H₂SeCl (P1); DFT (LDA) (remark: doubtful; without LO-TO splitting); highest optical phonon frequency at Γ: 2270 1/cm
SeP₂O₆F₂ (P-3); HSE06+D3; frequency of the lowest Γ-point optical mode (negative values denote imaginary frequencies): -82.71 1/cm
HgGaBr₄ (P-1), at 1.5 gigapascals; rVV10; calculated bandgap energy: 2.00 eV
RbCu₂AgTeSe (Cm); DFT-HSE06; average distance d_avg from Cu to the 6 nearest atoms: 2.672 Å; average distance d_avg from Ag to the 6 nearest atoms: 2.787 Å
Cu2CdGeTe4 (I-42m), +1.6% uniaxial strain along [001]; DFT (LDA) (remark: without LO-TO splitting); highest optical phonon frequency at Γ: 220 1/cm
MgZn (Cmcm); DFT-HSE06 (remark: doubtful: it includes the strain energy of another functional's geometry); formation energy per atom: -0.06 eV/atom; vs observed: MgZn (phase not stated): formation enthalpy -17.6 kJ/mol, or -0.0912 eV/atom
Hf₂ZrCN₂ (P3m1), +3% axial strain in the [11-20] direction; optB86b-vdW; DOS within ~0.2 eV of EF: 0.273 states/eV per atom; strain energy per atom: 13.09 meV atom⁻¹; σ (uniaxial, tension positive): 11.70 GPa
A15 Nb₃Si (Pm-3n), under biaxial strain of +3% in the (001) plane; DFT-PBEsol; DOS within ~0.2 eV of EF: 1.303 states/eV per atom; strain energy per atom: 31.14 meV atom⁻¹; ⟨σ∥⟩ (tension positive): 9.808 GPa
SrMgAsBr (P4/nmm); GLLB-SC; hole effective mass mh* harmonically averaged over directions: 1.161 m_0
SiGe₇ (P-4m2); GFN1-xTB (tight binding); volume: 24.1 A^3/atom
ZnCuP₂O₇ (P1); SevenNet-l3i5 (machine-learned potential); volume: 11.6 A^3/atom
RuGa2 (Fddd), +0.75% biaxial strain in the (001) plane; DFT-r2SCAN; first-shell Ga bond distance (max.): 2.804 Å; strain perpendicular to the (001) plane: -0.469 %